According to r2SCAN, a neutral v_N center (site 3 of 5) in Ga5AlN5P in Cm (36-atom supercell, elemental reference states) has a formation energy of 2.74 eV. According to HSE06, a neutral v_Hf center (site 3 of 3) in Hf3Zr3CN3 in P1 (30-atom supercell, elemental reference states) (remark: doubtful: it includes the strain energy of another functional's geometry) has a formation energy of 2.97 eV. At the r2SCAN level, a neutral P_i center in Al6BP7 in R3m (42-atom supercell, elemental reference states) (remark: doubtful: a reported test of magnetic order or of stability may not show what is said of it) shows a formation energy of 0.26 eV. At the HSE06 level, a neutral v_Zr center (15-fold site) in Zr2PdGe2 in C2/m (30-atom supercell, elemental reference states) (remark: doubtful: it includes the strain energy of another functional's geometry) shows a formation energy of 3.77 eV. At the HSE06 level, a neutral v_Br center (5-fold site) in K4GaBr5 in I4 (30-atom supercell, elemental reference states) shows a formation energy of 3.68 eV. According to r2SCAN, a neutral v_Ag center in HfAuAg in I4mm (27-atom supercell, elemental reference states) has a formation energy of 0.87 eV. At the PBEsol level, a neutral v_Se center (site 1 of 3) in HfSn2Se6 in P-3m1 (36-atom supercell, elemental reference states) (remark: doubtful: it includes the strain energy of another functional's geometry) shows a formation energy of 3.93 eV. At the r2SCAN level, a neutral Co vacancy in VMnFeCo in F-43m (32-atom cell, from the pure elements) (remark: doubtful) shows a formation energy of 2.65 eV.